Relaxed structures from a DFT study of these cases:
- a Si dangling bond (backed by two Si and one O) with added S near the interface of HfO2/SiO2 on Si(001)
- a Si dangling bond (backed by two Si and one O) near the interface of HfO2/SiO2 on Si(001)

They can include metastable forms and reference structures, such as a clean host or a free molecule. Learned potentials proposed many of the starting structures, and made any amorphous part.

A periodic cell (H3Hf33O130SSi122, charge +1), relaxed in r2SCAN:
289
Lattice="10.8885 0 0 0 10.8885 0 1.0762 -0.3654 37.9438" pbc="T T T"
O 2.867 2.747 0.14
O 8.33 8.129 0.194
Si 9.478 9.281 0.249
Si 4.05 3.868 0.272
Si 1.603 1.752 0.409
Si 2.02 7.062 0.361
Si 4.116 9.406 0.414
Si 7.214 6.985 0.486
Si 7.529 1.815 0.554
Si 9.199 3.6 0.598
Si 0.258 8.162 1.536
Si 2.839 0.071 1.612
Si 5.691 2.796 1.645
Si 8.503 0.038 1.704
Si 3.049 5.48 1.709
Si 5.649 8.214 1.738
Si 8.323 5.404 1.796
Si 0.118 2.788 1.853
Si 4.287 1.398 2.975
Si 9.8 6.815 3
Si 1.542 9.549 2.997
Si 7.051 9.595 3.043
Si 1.582 4.183 3.071
Si 4.357 6.823 3.125
Si 9.798 1.315 3.19
Si 6.94 4.12 3.157
Si 5.647 0.049 4.388
Si 8.364 2.725 4.443
Si 2.947 2.76 4.38
Si 0.236 5.517 4.448
Si 2.928 8.209 4.387
Si 8.42 8.191 4.374
Si 0.271 -0.031 4.495
Si 5.66 5.487 4.534
Si 1.621 1.393 5.794
Si 6.997 1.386 5.796
Si 4.268 4.105 5.811
Si 9.756 4.108 5.777
Si 1.583 6.882 5.801
Si 7.072 6.857 5.808
Si 9.749 9.525 5.807
Si 4.3 9.562 5.768
Si 8.378 0.022 7.135
Si 0.227 2.742 7.147
Si 2.92 5.493 7.146
Si 5.674 8.211 7.147
Si 2.966 0.038 7.168
Si 5.656 2.759 7.157
Si 8.421 5.474 7.16
Si 0.224 8.206 7.193
Si 4.322 1.402 8.531
Si 9.734 1.379 8.514
Si 1.566 4.138 8.506
Si 7.041 4.11 8.508
Si 4.301 6.832 8.505
Si 9.764 6.831 8.547
Si 1.582 9.586 8.549
Si 7.042 9.565 8.52
Si 2.958 2.805 9.847
Si 5.703 0.049 9.875
Si 11.074 0.039 9.922
Si 8.377 2.736 9.889
Si 5.688 5.478 9.855
Si 11.103 5.465 9.909
Si 2.948 8.197 9.879
Si 8.392 8.196 9.893
Si 1.561 1.493 11.186
Si 4.365 4.111 11.233
Si 7.008 6.849 11.243
Si 4.352 9.564 11.195
Si 7.046 1.373 11.298
Si 9.694 4.13 11.259
Si 1.589 6.824 11.255
Si 9.729 9.519 11.319
Si 2.951 0.089 12.413
Si 11.074 2.81 12.615
Si 3.059 5.537 12.559
Si 8.295 5.454 12.628
Si 5.699 8.234 12.629
Si 8.351 -0.021 12.706
Si 5.672 2.731 12.655
Si 11.112 8.135 12.676
Si 1.669 9.612 13.78
Si 4.3 1.28 13.914
Si 1.745 4.133 13.854
Si 9.787 1.33 13.967
Si 9.575 6.878 14.02
Si 4.284 6.964 14.02
Si 6.95 4.12 14.074
Si 6.963 9.566 14.169
Si 2.708 2.441 15.109
Si 0.557 0.178 15.201
Si 8.611 2.88 15.208
Si 3.305 8.788 15.225
Si 5.798 5.796 15.348
Si 5.083 10.433 15.279
S 1.529 5.57 15.527
Si 8.103 7.938 15.465
O 1.554 1.4 15.623
Si 10.359 5.48 15.734
O 9.735 3.992 15.751
O 6.999 6.797 15.85
O 8.081 2.083 16.535
O 3.185 3.147 16.489
O 11.226 10.234 16.605
H 5.362 -0.001 16.671
O 5.01 5.442 16.732
O 2.544 8.653 16.703
O 8.888 8.136 16.927
Si 1.324 9.329 17.544
O 10.11 5.832 17.553
O 6.417 3.577 17.799
Si 7.755 2.696 17.998
Si 2.614 3.275 17.996
O 1.043 3.819 18.086
Si 5.25 4.657 18.118
Si 9.8 7.497 18.093
O 11.266 8.137 18.134
O 9.147 3.474 18.439
O 2.71 1.816 18.648
Si 10.486 4.388 18.569
O 3.782 4.195 18.672
O 1.953 10.18 18.758
O 7.311 1.562 19.022
O 5.928 5.553 19.279
O 9.076 7.538 19.543
Si 2.065 0.685 19.59
O 0.564 1.226 19.905
O 6.618 10.068 19.96
O 10.599 4.923 20.056
O 9.09 0.277 20.325
Si 7.482 0.538 20.253
Si 6.373 5.183 20.797
O 2.914 0.506 20.937
Si 10.33 1.021 21.027
O 7.827 4.544 21.059
Si 9.243 7.946 21.143
Hf 5.982 8.803 21.321
O 5.287 4.139 21.428
O 10.425 8.924 21.415
O 6.366 6.661 21.483
O 3.255 5.738 21.645
O 7.091 1.165 21.674
O 10.014 2.447 21.808
Hf 9.727 4.479 21.78
O 4.124 8.225 21.826
O 7.898 8.55 21.935
O 9.36 6.58 22.056
O 1.537 7.662 22.135
O 2.866 3.118 22.169
Si 3.894 4.351 22.19
O 10.882 0.246 22.339
Si 3.01 7.171 22.344
O 5.371 10.276 22.584
Hf 3.157 1.017 22.835
O 11.3 4.794 23.082
Hf 0.665 9.21 23.073
Hf 7.59 6.635 23.287
O 2.539 9.928 23.292
Hf 6.573 0.837 23.564
O 4.916 1.969 23.597
O 1.548 1.79 23.681
O 3.838 4.602 23.84
O 6.478 5.022 23.797
O 8.868 4.849 23.877
Hf 10.409 1.52 23.966
O 8.399 1.982 23.983
O 3.353 7.208 24.018
O 5.886 7.631 23.981
Hf 1.837 3.811 24.148
Hf 4.42 9.184 24.122
O 11.443 7.822 24.619
Hf 10.424 6.021 24.698
O 8.719 7.441 24.749
O 10.631 10.592 24.733
O 6.199 10.141 24.904
O 3.699 0.338 25.02
Hf 7.502 3.608 24.99
Hf 5.043 5.933 24.962
O 10.997 3.076 25.237
O 1.379 5.477 25.415
O 6.591 1.671 25.552
Hf 4.55 2.206 25.733
O 2.711 2.991 25.865
O 5.588 4.017 25.897
Hf 2.144 7.31 25.985
O 3.709 8.763 26.015
O 6.69 6.277 26.3
O 3.751 6.021 26.479
O 8.59 9.763 26.505
O 9.79 5.992 26.57
Hf 6.803 -0.256 26.772
O 1.448 0.769 26.835
Hf 8.296 7.583 26.76
O 1.274 9.111 26.845
Hf 10.509 10.41 26.785
O 7.997 3.76 26.878
Hf 3.007 10.465 26.889
O 9.917 1.45 27.012
Hf 0.934 2.708 27.145
O 4.69 0.863 27.33
O 6.496 8.798 27.552
Hf 6.508 4.912 27.871
O 1.929 6.888 28.04
O 9.974 7.943 27.989
O 7.265 1.129 28.189
O 10.388 3.914 28.18
O 2.248 3.778 28.294
Hf 8.873 2.494 28.365
O 4.911 3.641 28.406
Hf 3.37 5.466 28.471
O 8.025 6.174 28.517
Hf 9.958 5.855 28.73
O 5.221 6.372 28.827
O 2.767 9.713 28.843
O 10.615 10.328 28.864
Hf 0.833 8.51 28.962
Hf 5.598 1.873 29.203
O 0.922 1.867 29.33
O 7.301 3.478 29.386
Hf 5.764 8.315 29.385
O 5.404 10.476 29.642
O 3.726 1.503 29.882
O 11.063 6.941 30.093
Hf 2.353 2.969 30.19
O 9.279 1.883 30.255
O 2.901 5.109 30.356
O 7.378 8.197 30.365
Hf 3.597 10.356 30.505
Hf 10.899 0.491 30.576
O 9.541 4.669 30.722
O 4.396 8.466 30.874
O 0.932 9.364 30.868
O 5.852 2.508 31.225
Hf 7.931 3.253 31.384
O 1.943 0.865 31.593
O 1.057 3.692 31.641
Si 10.579 4.511 31.944
Si 7.713 8.407 31.933
O 3.507 3.387 32.053
O 7.075 4.932 32.071
Hf 11.168 7.875 32.132
O 2.399 7.216 32.247
O 9.177 7.849 32.191
O 9.882 0.095 32.264
O 7.465 9.956 32.302
Si 4.833 2.604 32.504
Hf 2.519 5.19 32.451
O 7.813 1.713 32.612
O 11.24 5.822 32.604
O 3.21 9.844 32.682
O 6.503 7.595 32.754
Si 8.409 0.252 32.912
O 4.26 1.122 32.874
O 4.726 5.948 32.935
Si 2.746 0.482 32.983
Hf 4.058 7.958 32.952
O 9.761 3.604 33.052
Si 6.377 5.941 33.09
O 5.442 3.319 33.837
O 11.198 8.722 33.922
O 1.929 0.785 34.307
O 2.436 5.209 34.412
O 8.264 0.076 34.537
O 7.185 5.84 34.505
Si 9.984 3.449 34.714
O 3.413 7.626 34.806
O 11.508 2.89 35.06
O 8.787 2.522 35.242
O 9.256 7.475 35.237
O 3.489 2.547 35.324
O 9.64 4.923 35.271
Si 1.957 1.964 35.434
Si 5.115 2.804 35.368
Si 2.441 6.462 35.433
Si 10.754 8.144 35.355
O 6.201 1.577 35.517
Si 8.486 6.067 35.467
Si 7.815 1.253 35.55
O 11.822 6.987 35.726
O 5.444 3.813 36.611
O 10.81 9.231 36.596
O 1.865 1.284 36.906
O 2.876 5.904 36.9
O 7.872 6.002 36.973
O 8.166 0.8 37.053
H 10.764 3.664 37.216
H 5.843 9.617 37.151
O 4.111 7.905 37.879

A periodic cell (H3Hf33O130SSi122, charge +2, net moment 1 μB), relaxed in r2SCAN:
289
Lattice="10.8885 0 0 0 10.8885 0 1.0762 -0.3654 37.9438" pbc="T T T"
O 2.851 2.75 0.179
Si 4.036 3.867 0.244
O 8.324 8.126 0.229
Si 9.467 9.277 0.217
Si 2.013 7.049 0.321
Si 1.588 1.744 0.383
Si 4.115 9.4 0.373
Si 7.521 1.808 0.515
Si 7.206 6.973 0.456
Si 9.196 3.593 0.56
Si 0.253 8.152 1.527
Si 2.836 0.061 1.593
Si 5.685 2.789 1.636
Si 8.489 0.033 1.696
Si 3.033 5.473 1.709
Si 5.638 8.206 1.721
Si 0.097 2.776 1.841
Si 8.32 5.386 1.778
Si 4.278 1.387 2.943
Si 1.567 4.165 3.039
Si 9.791 6.801 2.963
Si 1.536 9.541 2.969
Si 7.042 9.581 3.012
Si 6.932 4.112 3.135
Si 4.346 6.818 3.1
Si 9.783 1.305 3.173
Si 5.637 0.037 4.368
Si 2.935 2.744 4.365
Si 8.351 2.717 4.437
Si 0.215 5.495 4.426
Si 2.915 8.202 4.378
Si 8.409 8.172 4.355
Si 5.646 5.474 4.519
Si 0.259 10.842 4.479
Si 4.291 9.555 5.741
Si 1.607 1.378 5.768
Si 6.983 1.369 5.766
Si 4.255 4.088 5.782
Si 9.739 4.1 5.758
Si 7.059 6.842 5.781
Si 1.569 6.852 5.76
Si 9.739 9.503 5.776
Si 8.363 -0.001 7.11
Si 0.217 2.732 7.128
Si 5.638 2.735 7.135
Si 2.907 5.475 7.127
Si 5.664 8.198 7.129
Si 2.954 0.024 7.154
Si 8.396 5.457 7.155
Si 0.208 8.167 7.161
Si 4.313 1.384 8.514
Si 9.716 1.364 8.463
Si 1.561 4.118 8.484
Si 7.005 4.088 8.482
Si 4.289 6.817 8.47
Si 9.746 6.813 8.525
Si 1.575 9.539 8.491
Si 7.026 9.55 8.496
Si 11.055 -0.01 9.838
Si 2.955 2.788 9.843
Si 5.645 5.453 9.846
Si 5.689 0.027 9.875
Si 8.346 2.704 9.854
Si 11.097 5.446 9.888
Si 2.951 8.184 9.859
Si 8.37 8.179 9.88
Si 1.568 1.387 11.085
Si 9.678 4.085 11.19
Si 1.585 6.823 11.212
Si 6.972 6.824 11.203
Si 4.353 9.532 11.199
Si 7.023 1.359 11.287
Si 4.323 4.113 11.259
Si 9.71 9.537 11.264
Si 2.953 0.072 12.429
Si 11.053 2.667 12.467
Si 8.294 5.443 12.566
Si 2.986 5.535 12.605
Si 5.685 8.182 12.649
Si 11.108 8.164 12.593
Si 8.331 -0.041 12.701
Si 5.671 2.733 12.666
Si 1.585 4.051 13.711
Si 1.662 9.585 13.771
Si 4.28 1.306 13.929
Si 9.783 1.314 13.934
Si 9.674 6.81 13.881
Si 6.995 4.117 14.048
Si 4.242 6.94 14.061
Si 7.013 9.483 14.159
Si 2.632 2.507 15.108
Si 10.888 5.214 15.056
Si 0.547 0.166 15.204
Si 8.718 2.949 15.219
Si 5.824 5.77 15.349
Si 3.294 8.804 15.266
Si 5.12 10.424 15.262
Si 8.245 7.83 15.492
O 1.547 1.39 15.588
O 9.864 4.068 15.646
O 7.049 6.765 15.761
S 1.599 6.055 15.983
O 3.092 3.264 16.447
O 8.181 2.169 16.533
H 5.42 -0.01 16.648
O 11.202 10.243 16.596
O 5.076 5.431 16.739
O 2.565 8.778 16.745
O 8.949 8.067 16.942
Si 1.294 9.378 17.598
O 6.471 3.575 17.819
O 10.064 5.879 17.947
Si 7.836 2.725 18.033
Si 2.594 3.346 18.002
O 1.052 3.879 18.118
Si 5.302 4.65 18.143
Si 9.82 7.465 18.206
O 11.255 8.214 18.215
O 9.209 3.472 18.495
O 2.72 1.859 18.591
O 3.821 4.204 18.654
Si 10.506 4.47 18.668
O 1.923 10.264 18.775
O 7.379 1.536 18.99
O 5.957 5.564 19.296
Si 2.076 0.773 19.591
O 9.025 7.708 19.613
O 0.588 1.335 19.929
O 6.669 10.079 19.978
O 10.714 4.769 20.222
Si 7.527 0.554 20.264
O 9.137 0.304 20.376
Si 6.388 5.198 20.824
O 2.949 0.582 20.919
Si 10.378 1.062 21.061
O 7.832 4.539 21.078
Si 9.208 7.997 21.215
Hf 5.996 8.822 21.33
O 5.283 4.164 21.44
O 6.384 6.678 21.504
O 10.384 8.965 21.536
O 7.102 1.2 21.668
O 3.256 5.766 21.662
Hf 9.714 4.481 21.848
O 10.014 2.44 21.906
O 4.142 8.245 21.87
O 7.87 8.586 22.036
O 9.327 6.596 22.079
O 1.546 7.704 22.145
O 2.854 3.15 22.182
Si 3.889 4.376 22.203
O 10.997 0.287 22.342
Si 3.012 7.196 22.364
O 5.383 10.298 22.586
Hf 3.155 1.048 22.834
O 11.295 4.833 23.145
Hf 0.684 9.241 23.112
Hf 7.585 6.659 23.332
O 2.57 9.962 23.299
Hf 6.578 0.861 23.558
O 4.914 1.986 23.601
O 1.572 1.823 23.733
O 6.471 5.031 23.815
O 3.838 4.618 23.857
O 8.86 4.879 23.943
Hf 10.422 1.548 23.968
O 8.4 2.001 24.014
O 3.346 7.222 24.041
O 5.88 7.639 24.025
Hf 4.43 9.205 24.127
Hf 1.842 3.841 24.175
Hf 10.429 6.044 24.735
O 11.458 7.838 24.651
O 10.627 10.608 24.734
O 8.73 7.467 24.786
O 6.21 10.159 24.901
O 3.707 0.361 25.047
Hf 7.5 3.625 25.011
Hf 5.039 5.944 24.979
O 10.991 3.095 25.258
O 1.378 5.493 25.469
O 6.581 1.682 25.565
Hf 4.545 2.223 25.736
O 2.711 3.021 25.898
O 5.587 4.032 25.926
Hf 2.151 7.331 26.001
O 3.711 8.788 26.027
O 6.696 6.286 26.319
O 3.758 6.04 26.504
O 8.594 9.778 26.523
O 9.782 6.001 26.607
Hf 6.811 -0.239 26.764
O 1.444 0.788 26.847
Hf 8.291 7.599 26.781
Hf 10.512 10.43 26.782
O 7.991 3.768 26.906
O 1.272 9.13 26.861
Hf 3.01 10.489 26.893
O 9.915 1.464 27.024
Hf 0.928 2.727 27.147
O 4.681 0.895 27.354
O 6.493 8.815 27.557
Hf 6.501 4.925 27.885
O 9.968 7.952 28.016
O 1.932 6.909 28.064
O 7.26 1.134 28.2
O 10.381 3.92 28.206
O 2.232 3.798 28.317
Hf 8.866 2.502 28.368
O 4.896 3.663 28.437
Hf 3.366 5.481 28.478
O 8.015 6.178 28.547
Hf 9.946 5.863 28.739
O 5.213 6.389 28.847
O 2.762 9.723 28.852
O 10.611 10.342 28.871
Hf 0.829 8.522 28.962
Hf 5.588 1.882 29.194
O 0.917 1.873 29.35
O 7.286 3.475 29.4
Hf 5.761 8.328 29.381
O 5.394 10.477 29.651
O 3.722 1.508 29.905
O 11.057 6.95 30.115
Hf 2.351 2.974 30.19
O 9.265 1.887 30.273
O 2.899 5.123 30.375
O 7.376 8.209 30.367
Hf 3.59 10.361 30.504
Hf 10.889 0.498 30.573
O 9.524 4.668 30.744
O 4.394 8.469 30.887
O 0.929 9.371 30.876
O 5.849 2.496 31.236
Hf 7.92 3.246 31.377
O 1.937 0.866 31.608
O 1.051 3.698 31.649
Si 7.702 8.417 31.932
Si 10.572 4.511 31.951
O 3.498 3.39 32.066
O 7.068 4.929 32.076
Hf 11.154 7.872 32.105
O 9.163 7.86 32.215
O 9.876 0.093 32.274
O 2.385 7.221 32.257
O 7.446 9.964 32.307
Hf 2.506 5.194 32.433
Si 4.824 2.603 32.499
O 7.809 1.724 32.648
O 11.226 5.823 32.62
O 3.212 9.846 32.701
O 6.494 7.598 32.755
Si 8.402 0.254 32.906
O 4.25 1.135 32.915
O 4.716 5.949 32.942
Hf 4.052 7.961 32.933
Si 2.742 0.48 32.986
O 9.765 3.597 33.068
Si 6.365 5.946 33.076
O 5.434 3.326 33.838
O 11.207 8.716 33.919
O 1.921 0.781 34.316
O 2.42 5.195 34.413
O 8.26 0.065 34.539
O 7.177 5.842 34.501
Si 9.978 3.445 34.712
O 3.414 7.624 34.818
O 11.5 2.893 35.085
O 8.794 2.517 35.279
Si 5.107 2.801 35.347
O 9.633 4.914 35.291
O 9.257 7.471 35.257
Si 10.76 8.134 35.333
Si 1.948 1.966 35.42
O 3.482 2.545 35.358
Si 8.481 6.062 35.443
Si 2.437 6.458 35.407
Si 7.807 1.248 35.529
O 6.195 1.583 35.531
O 11.827 6.993 35.76
O 5.431 3.812 36.606
O 10.796 9.231 36.585
O 1.85 1.28 36.903
O 2.873 5.88 36.886
O 8.14 0.776 37.045
O 7.86 5.999 36.961
H 5.837 9.606 37.109
H 10.791 3.679 37.2
O 4.105 7.895 37.88

A periodic cell (H3Hf33O130SSi122, charge +1), relaxed in r2SCAN:
289
Lattice="10.8885 0 0 0 10.8885 0 1.0762 -0.3654 37.9438" pbc="T T T"
O 2.858 2.723 0.143
O 8.315 8.113 0.197
Si 9.463 9.265 0.235
Si 4.036 3.85 0.261
Si 2.007 7.04 0.344
Si 1.592 1.727 0.394
Si 4.107 9.382 0.39
Si 7.516 1.794 0.535
Si 7.2 6.965 0.472
Si 9.188 3.575 0.576
Si 0.244 8.139 1.512
Si 2.829 0.043 1.591
Si 5.68 2.775 1.627
Si 8.489 0.017 1.686
Si 3.031 5.457 1.696
Si 5.633 8.189 1.722
Si 0.101 2.758 1.833
Si 8.31 5.376 1.773
Si 4.277 1.371 2.945
Si 1.566 4.149 3.041
Si 9.789 6.787 2.965
Si 1.528 9.518 2.97
Si 7.04 9.571 3.015
Si 6.928 4.095 3.134
Si 4.341 6.796 3.104
Si 9.783 1.287 3.17
Si 2.933 2.728 4.347
Si 8.406 8.158 4.336
Si 5.636 0.023 4.355
Si 8.349 2.697 4.417
Si 0.216 5.48 4.409
Si 2.905 8.175 4.364
Si 5.643 5.457 4.51
Si 0.256 10.824 4.465
Si 9.738 4.082 5.741
Si 4.285 9.535 5.718
Si 1.61 1.359 5.754
Si 6.984 1.357 5.764
Si 4.25 4.068 5.778
Si 1.566 6.82 5.765
Si 7.058 6.831 5.769
Si 9.734 9.484 5.768
Si 2.961 0.006 7.121
Si 8.361 -0.02 7.091
Si 0.219 2.716 7.094
Si 5.636 2.726 7.124
Si 2.902 5.44 7.124
Si 8.395 5.442 7.124
Si 11.089 8.141 7.139
Si 5.649 8.181 7.094
Si 9.732 1.349 8.436
Si 4.312 1.364 8.501
Si 1.561 4.068 8.489
Si 7.008 4.088 8.469
Si 4.291 6.798 8.453
Si 9.736 6.788 8.511
Si 1.592 9.505 8.452
Si 7 9.534 8.467
Si 11.089 -0.042 9.767
Si 8.358 2.698 9.805
Si 5.647 5.461 9.832
Si 2.951 8.155 9.833
Si 8.328 8.16 9.831
Si 5.683 0.014 9.855
Si 2.954 2.729 9.853
Si 11.094 5.418 9.857
Si 1.581 1.286 11.107
Si 9.695 9.538 11.146
Si 7.031 1.365 11.242
Si 4.322 4.111 11.228
Si 9.681 4.061 11.167
Si 1.578 6.794 11.188
Si 6.969 6.827 11.227
Si 4.35 9.515 11.192
Si 11.069 2.614 12.389
Si 2.925 -0.081 12.497
Si 8.3 5.423 12.536
Si 11.019 8.146 12.463
Si 8.413 0.001 12.598
Si 5.701 2.756 12.607
Si 2.985 5.507 12.582
Si 5.65 8.222 12.682
Si 1.577 3.962 13.636
Si 9.702 6.776 13.845
Si 1.499 9.444 13.806
Si 4.299 1.342 13.864
Si 9.807 1.341 13.93
Si 7.015 4.12 14.044
Si 4.239 6.914 14.08
Si 7.233 9.487 14.095
Si 10.989 5.175 14.9
Si 5.466 10.613 14.998
Si 2.627 2.476 15.082
Si 0.514 0.142 15.205
Si 8.769 3.004 15.198
Si 5.85 5.771 15.326
Si 2.46 7.943 15.332
Si 8.312 7.792 15.47
O 1.613 1.299 15.559
O 9.917 4.13 15.635
O 7.052 6.803 15.735
S 1.48 6.226 16.184
H 4.809 10.021 16.192
O 3.048 3.274 16.417
O 8.219 2.224 16.52
O 11.14 10.3 16.646
O 5.12 5.433 16.732
O 2.492 8.83 16.735
O 8.96 8.068 16.942
Si 1.246 9.437 17.632
O 6.471 3.56 17.855
Si 7.858 2.736 18.026
Si 2.587 3.383 17.976
O 10.043 5.918 18.027
O 1.05 3.945 18.085
Si 5.317 4.661 18.136
Si 9.799 7.507 18.239
O 11.202 8.307 18.311
O 9.217 3.492 18.515
O 2.704 1.911 18.602
O 3.82 4.235 18.62
Si 10.505 4.497 18.687
O 1.939 10.312 18.781
O 7.425 1.516 18.962
O 5.96 5.573 19.3
Si 2.076 0.817 19.599
O 8.973 7.751 19.636
O 0.583 1.365 19.943
O 6.674 10.091 19.987
O 10.742 4.743 20.248
Si 7.534 0.568 20.265
O 9.14 0.311 20.414
Si 6.39 5.208 20.827
O 2.953 0.62 20.924
Si 10.383 1.079 21.081
O 7.833 4.546 21.085
Si 9.189 8.018 21.234
Hf 5.995 8.831 21.332
O 5.278 4.179 21.445
O 6.387 6.688 21.51
O 10.369 8.977 21.566
O 7.085 1.228 21.657
O 3.251 5.78 21.668
O 10.014 2.45 21.933
Hf 9.715 4.493 21.861
O 4.142 8.255 21.875
O 9.315 6.607 22.082
O 1.545 7.72 22.149
O 7.857 8.603 22.068
O 2.848 3.167 22.194
Si 3.886 4.391 22.21
O 11.016 0.302 22.354
Si 3.009 7.21 22.372
O 5.385 10.308 22.587
Hf 3.151 1.063 22.845
Hf 0.684 9.253 23.125
O 11.294 4.849 23.158
Hf 7.581 6.67 23.347
O 2.573 9.974 23.302
Hf 6.576 0.875 23.554
O 4.911 1.997 23.606
O 1.573 1.837 23.749
O 6.469 5.04 23.819
O 3.836 4.635 23.863
Hf 10.423 1.558 23.987
O 8.398 2.005 24.02
O 8.859 4.889 23.954
O 3.344 7.237 24.047
O 5.877 7.648 24.037
Hf 4.43 9.219 24.134
Hf 1.841 3.854 24.188
O 11.459 7.846 24.66
O 10.627 10.613 24.742
Hf 10.427 6.053 24.751
O 8.731 7.475 24.799
O 6.212 10.172 24.9
Hf 7.497 3.632 25.019
Hf 5.039 5.953 24.988
O 3.708 0.37 25.054
O 10.99 3.107 25.269
O 1.378 5.503 25.482
O 6.579 1.692 25.566
Hf 4.545 2.228 25.749
O 2.713 3.03 25.906
O 5.586 4.04 25.928
Hf 2.154 7.341 26.012
O 3.713 8.799 26.033
O 6.698 6.29 26.324
O 3.759 6.05 26.51
O 8.593 9.785 26.53
O 9.783 6.009 26.621
Hf 6.808 -0.232 26.769
O 1.445 0.794 26.847
Hf 8.291 7.606 26.796
Hf 10.511 10.434 26.795
O 7.991 3.774 26.91
O 1.273 9.136 26.87
Hf 3.009 10.495 26.908
O 9.913 1.469 27.025
Hf 0.93 2.733 27.163
O 4.686 0.894 27.358
O 6.488 8.823 27.56
Hf 6.502 4.929 27.894
O 9.965 7.96 28.028
O 1.942 6.923 28.074
O 7.262 1.141 28.201
O 10.381 3.926 28.21
O 2.233 3.806 28.321
Hf 8.868 2.507 28.378
O 4.9 3.664 28.434
Hf 3.368 5.487 28.49
O 8.013 6.187 28.554
Hf 9.944 5.866 28.757
O 5.216 6.393 28.85
O 2.761 9.738 28.864
O 10.612 10.349 28.876
Hf 0.827 8.526 28.977
Hf 5.592 1.888 29.207
O 0.918 1.879 29.346
O 7.29 3.481 29.404
Hf 5.757 8.334 29.39
O 5.401 10.49 29.66
O 3.722 1.516 29.899
O 11.063 6.947 30.116
Hf 2.35 2.979 30.199
O 9.271 1.894 30.275
O 2.905 5.122 30.38
O 7.372 8.208 30.369
Hf 3.597 10.371 30.518
Hf 10.892 0.503 30.584
O 9.526 4.678 30.743
O 4.392 8.476 30.887
O 0.915 9.373 30.884
O 5.844 2.509 31.238
Hf 7.92 3.254 31.392
O 1.936 0.869 31.604
O 1.047 3.701 31.649
Si 7.7 8.413 31.937
Si 10.568 4.515 31.957
O 3.492 3.388 32.071
O 7.062 4.936 32.073
Hf 11.154 7.876 32.129
O 9.162 7.854 32.205
O 9.872 0.099 32.274
O 2.384 7.221 32.256
O 7.448 9.962 32.304
Si 4.821 2.605 32.508
Hf 2.505 5.194 32.451
O 7.8 1.717 32.632
O 11.225 5.824 32.624
O 3.201 9.845 32.698
O 6.49 7.599 32.757
Si 8.397 0.253 32.912
O 4.25 1.125 32.89
O 4.712 5.95 32.941
Si 2.736 0.482 32.989
Hf 4.046 7.961 32.951
O 9.752 3.598 33.062
Si 6.362 5.945 33.086
O 5.432 3.32 33.843
O 11.192 8.722 33.926
O 1.912 0.782 34.311
O 2.422 5.198 34.416
O 8.252 0.066 34.538
O 7.172 5.839 34.503
Si 9.97 3.441 34.718
O 3.404 7.621 34.815
O 11.494 2.887 35.071
O 9.247 7.467 35.242
O 3.475 2.542 35.334
O 8.777 2.514 35.258
O 9.627 4.914 35.281
Si 10.746 8.136 35.349
Si 1.943 1.961 35.431
Si 5.102 2.797 35.363
Si 2.43 6.454 35.427
Si 7.8 1.243 35.542
O 6.186 1.571 35.521
Si 8.473 6.06 35.458
O 11.814 6.984 35.739
O 5.43 3.805 36.61
O 10.792 9.226 36.592
O 1.85 1.269 36.9
O 2.862 5.878 36.893
O 8.145 0.774 37.046
O 7.852 5.992 36.964
H 5.837 9.591 37.129
H 10.762 3.645 37.201
O 4.102 7.88 37.868
